Calculated properties

We ran r²SCAN on Cs4KCuO2Te (P4/mmm) and found that its lowest zone-center optical phonon frequency (negative if imaginary) is 21.76 cm^-1.
We ran r²SCAN on MgIn2HfO6 (R3) and found that its static dielectric constant ε0 is 13.6.
We ran GGA-PBEsol on Ta5Re (P4/mmm) and found that its density of electronic states g(E) within roughly 0.2 eV on either side of the Fermi level is 0.824 states/eV per atom, its isotropic shear modulus μ (Hill approximation) is 94.33 GPa, its E_Hill is 249.4 GPa, its elastic constant C11 is 363.8 GPa, its elastic constant C12 is 172.0 GPa and its elastic constant C13 is 178.7 GPa.
We ran WC on Sc3SiSe2 (Immm) and found that its theoretical energy gap is 0.00 eV.